{"formula": "NbIr5Ga4", "sg": "P4/mmm", "xc": "hybrid DFT (HSE06)", "remark": "doubtful: it includes the strain energy of another functional's geometry", "formation energy [eV/atom]": -0.64}
{"formula": "zircon-type YbVO4", "case": "(100) surface plane, 10.5 Å film", "xc": "DFT (r2SCAN)", "remark": "doubtful", "electron affinity [eV]": 7.04}
{"formula": "BaCuBiSe3 (barium copper bismuth selenide)", "sg": "No. 11", "case": "(010) surface plane, 10.4 Å film", "xc": "hybrid DFT (HSE06)", "ionization energy [eV]": 4.70}
{"formula": "Mg2Zr3O8 (magnesium zirconium oxide)", "sg": "No. 12", "case": "Sb_Zr center (site 2 of 2), 1 in 6", "xc": "hybrid DFT (HSE06)", "remark": "doubtful: a missing or small moment may come from starting with too little spin, or none", "computed widest gap near the Fermi level [eV]": 3.188, "computed gap between filled and empty levels [eV]": 0.000, "net spin moment of the cell [μB]": 0.000, "largest spin moment on one atom [μB]": 0.000}
{"formula": "Ag2Al intermetallic", "sg": "No. 8", "case": "(010) surface plane, 8.7 Å film", "xc": "DFT (r2SCAN)", "surface energy [J/m2]": 1.04}
{"formula": "InAl2As3 (indium aluminum arsenide)", "sg": "No. 31", "case": "(100) surface plane, 6.2 Å film", "xc": "MS0", "electron affinity [eV]": 4.73}
{"formula": "Cd2Zn3S4Se", "sg": "I-4m2", "case": "(100) surface, 3.9 Å film", "xc": "N12", "ionization energy [eV]": 5.70}
{"formula": "CoRuCu16 intermetallic", "sg": "No. 12", "xc": "DFT-PBEsol", "formation energy [eV/atom]": 0.11}